{"formula": "am-InGaZnO₄", "case": "O atom (bonded to 1 In, 1 Ga and 1 Zn; 2.82 Å from the defect) at interstitial H (charge -1; as a hydroxyl; nearest metals Zn at 2.4 Å, Ga at 2.5 Å, Ga at 2.5 Å, In at 2.7 Å and Zn at 3.2 Å)", "xc": "DFT (r2SCAN)", "remark": "not checked against measurements; a learned potential made the glass; metals trap two of the electrons, and in HSE06 such forms are almost never as stable as charge +1; includes a lasting rearrangement of the glass; without the cell's charged background, about 0.2 eV higher per unit of positive charge; with the core hole its sign may differ", "initial-state O 1s binding-energy shift (relative to its element's mean in the defect-free film) [eV]": -0.04, "initial-state O 1s binding-energy shift (relative to the same atom without the defect) [eV]": -0.02}